First-principles data

Calculations on the zinc molybdenum fluoride ZnMoF6 (#148) with DFT-HSE06 yield a largest spin moment on one atom of 1.302 μB.
Calculations on Zn substituting for Ga (7-fold site) in Ca3Ni3Ga8 (P-1) (1 in 16) with DFT-r2SCAN yield a lattice constant a of 4.299 Å, a lattice constant b of 7.992 Å, a lattice constant c of 8.125 Å, a mean distance from the doped site to its nearest neighbour of 2.504 Å and a change in volume per atom of -0.143 %.
Calculations on the (11-20) face of intermetallic Ti2Mo3 (#166) (film thickness 6.6 Å) with DFT-r2SCAN yield a density of states within about 0.2 eV of the Fermi level of 1.078 states/eV per atom.
Calculations on the (010) face of nickel tin antimonide Ni3Sn2Sb2 (#8) (film thickness 8.1 Å) with GAM (remark: doubtful: it includes the strain energy of another functional's geometry) yield a surface energy of 0.72 J/m².
Calculations on the (100) surface of FePt4Ni3 (I4/mmm) (9.5 Å film) with DFT-HSE06 yield a density of states within about 0.2 eV of the Fermi level of 0.280 states/eV per atom, a spin polarisation near the Fermi level of -34.41 % and a largest spin moment on one atom of 3.731 μB.
Calculations on Pd substituting for Cu in ScAuCuGa (F-43m) (1 in 8) with vdW-DF2 yield a substitution energy of -0.86 eV.
Calculations on indium incorporated on the scandium sublattice (next to 4 As and 2 S) in Sc4As3S (#65) (1 in every 16 substituted) with SevenNet-0 (machine-learned potential) yield a substitution energy of 2.92 eV.
Calculations on vanadium incorporated on the aluminum sublattice in cobalt aluminum silicide Co2AlSi2 (#164) (1 in every 6 substituted) with DFT-PBEsol yield a density of states within about 0.4 eV of the Fermi level of 0.327 states/eV per atom.
Calculations on Fe4Co3NiPt4 (Imm2) with EAM (force field) yield a volume of 11.8 Å³ per atom.
Calculations on the (001) face of chromium tin sulfide Cr4SnS8 (#216) (film thickness 5.0 Å) with DFT-PBEsol yield a density of states within about 0.2 eV of the Fermi level of 0.556 states/eV per atom, a spin polarisation near the Fermi level of 82.39 % and a largest spin moment on one atom of 2.605 μB.
Calculations on rhenium incorporated on the gallium sublattice in 2H-GaP (Re doping level: 12.5%) with DFT-r2SCAN yield a theoretical gap between filled and empty levels of 0.000 eV.
Calculations on intermetallic Ti2AlSn (#123) with vdW-DF-cx yield a density of states within about 0.4 eV of the Fermi level of 0.784 states/eV per atom.
Calculations on TaV2Fe3 (P4/mmm) with DFT-HSE06 yield a theoretical band gap of 0.00 eV.
With DFT-r2SCAN, we obtain for hafnium incorporated on the zirconium sublattice in intermetallic ZrMoAl6 (#123) (1 in every 4 substituted) a substitution energy of 0.29 eV.
With DFT-r2SCAN, we obtain for a neutral chlorine vacancy in LuWO4Cl (#2) (42-site supercell) a net spin moment of the cell of 1 μB and a largest spin moment on one atom of 0.221 μB.
With DFT-HSE06, we obtain for the (11-20) surface of Mo2Ru3Ni (P-6m2) (8.2 Å film) a magnetic moment of 0.28 μB per atom.